DFT results

1. Mg3TiNi4 [P4/mmm]: r²SCAN+rVV10 density of states within about 0.4 eV of the Fermi energy 0.581 states/eV per atom
2. ordered Ta0.5Nb0.5SiP [P4mm]: GGA-PBEsol density of states within about 0.4 eV of the Fermi energy 0.225 states/eV per atom
3. La2Sc2Bi2P [I4/mmm], neutral V_{La} defect, 35-atom supercell: r²SCAN density of states within about 0.4 eV of the Fermi energy 0.757 states/eV per atom
4. YSc2Zn [P4/mmm]: OFR2 density of states within about 0.4 eV of the Fermi energy 1.241 states/eV per atom
5. Zr2Ir3PtSi4 [P-4m2], neutral Ir_{Zr} defect, 40-atom supercell: AM05 density of states within about 0.4 eV of the Fermi energy 0.429 states/eV per atom
6. YSb4Te7 [P-3m1], neutral Sb_{i} defect, 36-atom supercell: rVV10 density of states within about 0.4 eV of the Fermi energy 0.243 states/eV per atom
7. Au6In3Sb2 [P21/c]: rev-vdW-DF2 density of states within about 0.4 eV of the Fermi energy 0.335 states/eV per atom
8. ScIrCoIn [F-43m], neutral In-on-Sc antisite, 32-atom cell: r²SCAN+SOC density of states within about 0.4 eV of the Fermi energy 0.463 states/eV per atom
9. Nb2W5C2N5 [P-6m2], Zr substituting for W (site 1 of 3), 6.67% Zr: DFT-LDA density of states within about 0.4 eV of the Fermi energy 0.293 states/eV per atom
10. Hf3Zr2CN4 [I4mm], P_{C} defect, 1 of 5 replaced: r²SCAN density of states within about 0.4 eV of the Fermi energy 0.270 states/eV per atom
11. ScCoC2 [P4/nmm]: r²SCAN+rVV10 density of states within about 0.4 eV of the Fermi energy 0.211 states/eV per atom
12. WPtNi2 [I-4m2]: GGA-PBEsol density of states within about 0.4 eV of the Fermi energy 0.663 states/eV per atom
13. YGa4Al [Pmma], Cd_{Al} defect, 1 of 4 replaced: WC density of states within about 0.4 eV of the Fermi energy 0.374 states/eV per atom
14. Y2Ir3Ga [P63/mmc], neutral V_{Y} defect, 36-atom supercell: GGA-PBEsol density of states within about 0.4 eV of the Fermi energy 0.737 states/eV per atom
15. BaSr4Zn [P4/mmm], In_{Zn} defect, 1 of 4 replaced: r²SCAN density of states within about 0.4 eV of the Fermi energy 1.142 states/eV per atom
16. Sc3Ni7P4 [C2/m], neutral Sc vacancy (16-fold site), 28-atom cell: rMS-RPBEl density of states within about 0.4 eV of the Fermi energy 0.586 states/eV per atom
17. Ca3Mg7Zn2 [C2/m], neutral Mg vacancy (6-fold site), 36-atom cell: DFT-LDA density of states within about 0.4 eV of the Fermi energy 0.589 states/eV per atom
18. NbV2W3Mo6 [Cmmm]: MS-PBEl density of states within about 0.4 eV of the Fermi energy 0.541 states/eV per atom
19. Ru6IrAg [P4/mmm], Pt_{Ag} defect, 1 of 4 replaced: GGA-PBEsol density of states within about 0.4 eV of the Fermi energy 1.114 states/eV per atom
20. PdZn8 [I4/mmm], Mg substituting for Zn (next to 2 Pd and 10 Zn), 1 in 24: r²SCAN density of states within about 0.4 eV of the Fermi energy 0.255 states/eV per atom
21. Ca2Ag3Ga4Al [P-4m2], neutral Al_{Ca} defect, 30-atom supercell: r²SCAN+rVV10 density of states within about 0.4 eV of the Fermi energy 0.382 states/eV per atom
22. CuAu-I-type PtMn, Ta_{Mn} defect, 1 of 16 replaced: TM (remark: doubtful: the run may have ended in a false, metastable or unconverged electronic or spin state) density of states within about 0.4 eV of the Fermi energy 0.509 states/eV per atom
23. BaAgIn6 [P4/mmm]: BLYP density of states within about 0.4 eV of the Fermi energy 0.341 states/eV per atom
24. Ag2Sn [C2/m], As_{Sn} defect, 1 of 12 replaced: r²SCAN+D3(BJ)-ATM density of states within about 0.4 eV of the Fermi energy 0.305 states/eV per atom
25. Sc2Zn3Ge [Fmmm]: r²SCAN density of states within about 0.4 eV of the Fermi energy 0.516 states/eV per atom
26. TiPdNi4 [F-43m], Au_{Pd} defect, 1 of 4 replaced: GGA-PBEsol density of states within about 0.4 eV of the Fermi energy 1.037 states/eV per atom
27. SrNiSi2 [R3m]: r²SCAN density of states within about 0.4 eV of the Fermi energy 0.319 states/eV per atom
28. Nb2InC MAX phase [P63/mmc]: GGA-PBEsol density of states within about 0.4 eV of the Fermi energy 0.435 states/eV per atom
29. LaAg5 [F-43m], neutral V_{La} defect, 24-atom supercell: WC density of states within about 0.4 eV of the Fermi energy 0.478 states/eV per atom
30. MgRh3B [Pm-3m]: GGA-PBEsol density of states within about 0.4 eV of the Fermi energy 0.793 states/eV per atom
31. BaAu3Ge [P4/nmm], In substituting for Au (site 1 of 3), 16.7% In: vdW-DF3-opt2 density of states within about 0.4 eV of the Fermi energy 0.433 states/eV per atom
32. LaY5P2As4 [C2/m]: GGA-PBEsol density of states within about 0.4 eV of the Fermi energy 0.141 states/eV per atom, La3PAs2–Y3PAs2 mixing energy (Immm endmembers as reference) 11.23 meV per atom